Task: estimate the DFT-r2SCAN result for a Na substitutional on In (Na_{In}) in bixbyite In₂O₃ (C2 site of the In sublattice, no net charge).
Answer: distance of the sodium atom from its nominal lattice position 0.23 Å

Q: What does DFT (LDA) give for polar orthorhombic (Pca21) ZrO2 with Gd on 3.12% of the cation sites, Ga on 3.12% of the cation sites and compensating vacancies on 1.56% of the O sites (stress-free, one quasi-random Zr30GdGaO63 cell, uniform polarization reversal with the polar and spacer layers swapping roles) (remark: the same calculation in r2SCAN+rVV10 missed its lab check; real films switch at far lower fields)?
A: The intrinsic E_c from the steepest slope of the path (forward) is 9.7 MV/cm and the intrinsic coercive field for backward switching, from the steepest slope of the energy path is 7.6 MV/cm.

Q: What does HSE06-D3(BJ)//r²SCAN+rVV10 give for the etch step (*Ge)(*Si)(*SiCl)SiCl + HCl(g) → (*Si)(*SiCl)SiCl2 + *GeH (HCl breaking the Si-Ge back bond; Ge in place of one of the site's Si neighbours) on Cl-Si(100) surface (2×1, 1 Cl on each dimer atom) (simulation cell of 1.18 nm²) (remark: its k-points omit Γ, so the gap may be too wide)?
A: The calculated HOMO–LUMO gap of the thin slab before the step, including surface states is 1.95 eV, the HOMO level of the slab before the etch step (E_vac = 0) is -6.48 eV, the slab LUMO energy vs. vacuum before the reaction step is -4.53 eV, the calculated electronic gap of the thin slab model at the TS geometry, counting surface states is 1.94 eV and the calculated electronic gap of the thin slab model with surface-bound products, counting surface states is 2.04 eV.

Q: What does rev-vdW-DF2 give for the band of the rock of CH2 bonded to C and N (mixed with the rock of CH3 bonded to C; 2 modes per cell) at the reacting site after the step O-H* + O-Hf(NEtMe)3* → (O)2Hf(NEtMe)2* + HNEtMe (earlier: Hf(NEtMe)4 binds at O-H and loses NEtMe as HNEtMe) on a-SiO₂ terminated by OH at an areal density of 4.1 nm⁻² (in-plane cell area of 1.5 nm²) (remark: such values missed their lab check in r2SCAN+rVV10; one small patch, and a learned potential made the glass; the product may have lower forms)?
A: The intensity-weighted harmonic frequency ΣI_iω_i/ΣI_i is 777 cm⁻¹.

Task: estimate the harmonic transition-state theory on r²SCAN+rVV10//rev-vdW-DF2 result for CH₂C(C)OH* dissociation to CHC(C)OH* + H* at the (211) surface of rhodium (remark: the same calculation in rev-vdW-DF2 missed its lab check on barriers; the slab's lower magnetic state isn't used).
Answer: log10 of the forward rate coefficient in s⁻¹ at 200 °C 11.6, log10 of the forward rate coefficient in s⁻¹ at 300 °C 11.9, log10 of the forward rate coefficient in s⁻¹ at 400 °C 12.1 and log10 of the reverse rate constant in s⁻¹ at 300 °C, per site at unit coverages 6.4

Task: estimate the one-shot HSE06 on r²SCAN+rVV10 orbitals and geometries result for a free-standing (010) film of 6 cation layers cut from polar orthorhombic (Pca21) HfO2 (polar axis c, at +3% biaxial strain, bare) (remark: not checked against measurements; it may have no barrier to the lower form; only metastable; the k-mesh can miss a band edge).
Answer: E_ea relative to the bulk conduction-band edge (mean of both sides) 2.70 eV

Q: What does DFT-PBEsol give for tetragonal P42/nmc ZrO₂ (polar-phase (111) in-plane lattice, ε_∥ = -2%, this phase in its lowest-energy epitaxial orientation) (remark: not checked against measurements)?
A: The mean electronic dielectric constant is 5.57.

Task: estimate the DFT-r2SCAN result for an In atom (bonded to 5 O; 3.47 Å from the defect) at an O vacancy holding one H (charge +1; as H on metal; the missing O was bonded to 2 In and 2 Zn; nearest metals Zn at 2.0 Å, Zn at 2.0 Å, In at 2.1 Å, Zn at 3.2 Å and Ga at 3.3 Å) in amorphous InGaZnO4 (cooled at 270 K/ps) (remark: such values missed their lab check, which had only other elements; a learned potential made the glass; includes a lasting rearrangement of the glass).
Answer: ¹¹⁵In C_Q -262 MHz and quadrupolar asymmetry parameter η_Q 0.27